{"formula": "reaction TiI4* + SiH3* → TiI3* + SiH3I* on Si-terminated TiSi(210) (axes b < c < a)", "xc": "rev-vdW-DF2", "remark": "close to its periodic image, so may depend on the cell's size", "Ti–I distance in the transition state, breaking bond [angstrom]": 3.19, "iodine-silicon distance in the activated complex (bond being formed) [angstrom]": 3.49, "magnitude of the imaginary vibrational wavenumber at the saddle point, slab kept rigid [cm⁻¹]": 37, "Bader charge on the adsorbate in the transition state (net) [e]": -1.09, "ZPVE correction to the forward barrier height [eV]": 0.01}
{"formula": "TiI* dissociation to Ti* + I* at the Si/Ti-terminated Ti₅Si₃(0001) surface", "xc": "rev-vdW-DF2", "remark": "the saddle has no imaginary mode on a rigid slab", "Ti–I distance in the transition state, breaking bond [angstrom]": 2.94, "Bader charge on the adsorbate in the transition state (net) [e]": 0.38, "ZPVE correction to the forward barrier height [eV]": -0.01}
{"formula": "TiI3* → TiI2* + I* on the Si/Ti-terminated C54-TiSi2(131) surface (lattice parameters a < b < c)", "xc": "rev-vdW-DF2", "Ti–I distance in the transition state, breaking bond [angstrom]": 3.61, "magnitude of the imaginary vibrational wavenumber at the saddle point, slab kept rigid [cm⁻¹]": 42, "Bader charge on the adsorbate in the transition state (net) [e]": -0.29, "ZPVE correction to the forward barrier height [eV]": -0.01}
{"formula": "the reaction TiI4* + AlCl2* → AlCl2I* + TiI3* on Al-terminated Al3Ti(110)", "xc": "rev-vdW-DF2", "Ti–I distance in the transition state, breaking bond [angstrom]": 3.02, "iodine-aluminum distance in the activated complex (bond being formed) [angstrom]": 2.95, "magnitude of the imaginary vibrational wavenumber at the saddle point, slab kept rigid [cm⁻¹]": 20, "Bader charge on the adsorbate in the transition state (net) [e]": -1.99, "ZPVE correction to the forward barrier height [eV]": -0.01}